With r²SCAN+rVV10, we obtain for trimethyl(methylcyclopentadienyl)platinum on clean copper (100) (0.99 intact molecules per nm²) (remark: partly dissociated, with a bond stretched by over 18%) a net Bader charge of the adsorbate of -0.65 e and an adsorbate-induced work function change of -0.86 eV.
Calculations on gaseous Ti(NMe2)3(SMe)⁺ (doublet, cation of: tris(dimethylamido)(methanethiolato)titanium) with ωB97X-D3(BJ) yield a zero-point vibrational energy (ZPVE) of 7.783 eV.
Calculations on the Ca-B pair (Ca_Ga–B_Ga) in wurtzite gallium nitride (total spin moment of 1 μB in the 0 charge state and 0 μB in the -1 charge state) with DD-r²SCAN (remark: such values missed their lab check) yield an E_rel (q = 0, from the q = -1 geometry) of 0.73 eV, a S_HR in charge state 0, from the geometry of charge state -1 of 19, an effective harmonic phonon energy of the q = 0 potential energy curve in the 0/-1 configuration coordinate diagram of 33 meV, an E_rel (q = -1, from the q = 0 geometry) of 0.77 eV, a S_HR in charge state -1, from the geometry of charge state 0 of 20 and an effective harmonic phonon energy of the q = -1 potential energy curve in the 0/-1 configuration coordinate diagram of 33 meV.
With binary-encounter-Bethe (BEB) theory on G0W0 levels//ωB97X-D3(BJ), we obtain for gaseous VOBr (name: bromooxovanadium) (remark: not checked against measurements) a Maxwellian EII rate coefficient at kT_e = 2 eV of 3.2e-16 m³/s, a Maxwellian EII rate coefficient at kT_e = 3 eV of 2.6e-15 m³/s, a Maxwellian EII rate coefficient at kT_e = 5 eV of 1.6e-14 m³/s and a Maxwellian EII rate coefficient at kT_e = 10 eV of 7.4e-14 m³/s.
With r²SCAN, we obtain for a Zn atom (neighbours O at 1.92, 1.95 and 2.00 Å; H at 1.64 Å; nearest metal Zn at 2.73 Å; 1.64 Å from the defect) at an O vacancy holding one H (charge 0; as H on metal; the missing O was bonded to 1 In and 3 Zn; nearest metals Zn at 1.8 Å, Zn at 2.3 Å, Zn at 2.3 Å, In at 3.1 Å and Zn at 3.6 Å) in a-InGaZnO (In:Ga:Zn = 2:1:2) (remark: not checked against measurements; a learned potential made the glass; the isotropic part lacks core polarization; this form is never the stable one in HSE06) a Fermi contact term a_iso for ⁶⁷Zn of 24.8 MHz, a ⁶⁷Zn hyperfine principal value (smallest in magnitude) of 22.5 MHz, a principal ⁶⁷Zn HFCC (middle in magnitude) of 23.8 MHz and a largest-magnitude ⁶⁷Zn A-tensor principal component of 28.1 MHz.
With rev-vdW-DF2//r²SCAN+rVV10, we obtain for the reaction H(g) → H(surface) on clean Nb(110) surface after uptake of 13.0 H atoms/nm² (0.92 nm² slab cell) (remark: r2SCAN+rVV10 missed its lab check) a mean reaction energy between zero coverage and this coverage of -3.34 eV.
With r²SCAN, we obtain for Hf migration by the vacancy mechanism in RuAl [Pm-3m] (on Al's site, paired with a vacancy of Al) (remark: not checked against measurements; a structure wasn't relaxed in its final electronic state; the vacancy wasn't relaxed in its final electronic state; in the lowest pair an atom of Ru has filled the Al vacancy and left its own site empty) an impurity–vacancy binding energy (positive if attractive) of 0.03 eV.
With r²SCAN+rVV10, we obtain for a free-standing (001) film of 6 cation layers cut from monoclinic (P21/c) Hf0.5Zr0.5O2 (Hf and Zr in alternate planes, 2×1 cell, bare, doped with 2 Dy for Hf and 1 O vacancy per 53 Å² cell, dopants in the middle layers) (remark: not checked against measurements) an avg. effective CN of Dy of 6.3, a mean Dy bond distance of 2.292 Å, an average Bader effective charge of Dy of 2.12 e, a distance between the two closest Dy atoms of 4.90 Å, a nearest oxygen vacancy–dysprosium distance of 2.20 Å and a mean change in the vectors of bonds distant from the dopant sites of 0.14 Å.
With RPBE//r²SCAN+rVV10, we obtain for the reaction O-GaEt2* + O3 → O-GaEt(OOOEt)* (oxidant's insertion; following O-H* + GaEt3 → O-GaEt2* + C2H6; the grafted Ga is bonded to one O and one OH of the surface) on α-cristobalite SiO₂(101) surface with a single-silanol density of 4.9 nm⁻² (in-plane supercell area 1.63 nm²) (remark: not checked against measurements; a barrierless path may exist; a higher saddle may lie on the way; one determinant describes ozone poorly; the saddle covers only a later part of the step) an activation barrier from the start of the path of 0.05 eV and an E_TS relative to separated reactants of -0.32 eV.
Calculations on the gas-phase protolysis AlH(CH3)2 + H2O2 → AlH(CH3)(OOH) + CH4 with ωB97M-V//ωB97X-D3(BJ) (remark: this method missed its lab check on activation energies) yield a singlet TS enthalpy relative to isolated reactants (T = 298 K) of -8.5 kJ mol⁻¹.
With DD-PBE0 on HSE06 geometries, we obtain for the H-Sc pair (Hᵢ–Sc_Hf) in HZO (HfZrO₄) [Pc, no. 7] (polar orthorhombic phase, Hf and Zr in alternate (001) planes, charge -1, spin 1/2, about C1 symmetry, nucleus: Zr with 7 O at 2.04 to 2.29 Å, 3.55 Å from the atom with the most spin) (remark: hardly checked against measurements for such a metal; this charge is never the stable one; much of the isotropic part may be the PAW potential's error; the isotropic part is numerically unsure by about 3 MHz; the orbital term is left out, and may be large; the isotropic part lacks core polarization) a ⁹¹Zr Fermi contact term A_iso of -10.3 MHz.
Calculations on the N-N pair (interstitial N) in Mo [Im-3m] (108-site supercell, 2.49 Å apart, sharing 1 host neighbour, each N beside 4 Mo) with r²SCAN (remark: not checked against measurements; the interaction reaches far, so further shells and periodic images may matter) yield a binding energy (positive for attraction) of -0.513 eV.